We ran HSE06 on r2SCAN geometries on a Ga atom (bonded to 4 O; 3.35 Å from the defect) at an O vacancy (charge +2; the missing O was bonded to 2 In, 1 Ga and 1 Zn; nearest metals In at 2.3 Å, Zn at 2.5 Å, In at 3.0 Å, Ga at 3.3 Å and Ga at 3.4 Å) in amorphous InGaZnO4 (cooled at 270 K/ps) (remark: such values missed their lab check; a learned potential made the glass; includes a lasting rearrangement of the glass) and found that its ⁷¹Ga C_Q is 27.6 MHz.